DFT results

| formula | system | functional | remark | result |
|---|---|---|---|---|
| Sr and Ti co-doped wurtzite AlN (12.5% and 12.5% of cation sites, respectively) | fully relaxed Al36Sr6Ti6N48 supercell, one special quasi-random structure | r2SCAN+rVV10 | this method missed its lab check | thickness coupling coefficient kt² 5.2 % |
| splitting of Al(C2H5)2* into Al(C2H5)* + C2H5* on the mixed aluminum/cobalt-terminated CoAl(110) surface | - | rev-vdW-DF2 | this method puts whole depositions too far uphill | ΔE_rxn (species adsorbed separately) -0.44 eV |
| clean (110)-oriented RuAl surface | Cl atom (in AlCl2; bonded to Al) of reacted AlCl3 (split into AlCl2 (on Ru) and Cl (on Al and Ru)), at a coverage of 1.00/nm² | PBEsol ΔSCF on r2SCAN+rVV10 geometries | its lab check passed, but had no case like this; other products may be lower | Cl 2p3/2 core-electron binding energy (CEBE) from EF on a scale anchored to one measured line 198.46 eV |
| pristine anatase TiO2(101) | ordered monolayer of the carboxylic acid C7H6O2 (R-COOH → RCOO* + H*, R = phenyl, H* on a surface anion), Γ = 5.17 molecules nm⁻², 2/cell | r2SCAN+rVV10 on rev-vdW-DF2 geometries | this kind of calculation missed its lab check; such changes were mostly too negative; protons moved, so the layer isn't quite the equation's product | ΔΦ (vacuum level shift, no band bending) -2.15 eV |